Simulation summary

| Compound | Symmetry | System | Method | Remark | ¹⁷O Fermi contact term [MHz] | A_dip(¹⁷O) (A∥ = A_iso + 2A_dip) [MHz] | ¹⁷O nuclear quadrupole coupling e²Qq/h [MHz] | Electric field gradient asymmetry parameter | Voronoi atomic spin population ρ [electrons] | Integrated s spin density inside the atomic PAW sphere [electrons] |
|---|---|---|---|---|---|---|---|---|---|---|
| polar orthorhombic HfO2 | Pca21 | silicon–carbon defect pair (Si_Hf–C_O), charge +1, spin 1/2, on the O site with 4 Hf at a mean 2.18 Å, about C1 symmetry, nucleus: O with 1 C at 1.43 Å and 3 Hf at 2.13 to 2.36 Å, 1.43 Å from the atom with the most spin | HSE06 hybrid DFT | the electron may be partly the host's own | -8.73 | -14.9 | -7.46 | 0.08 | 0.087 | 0.001 |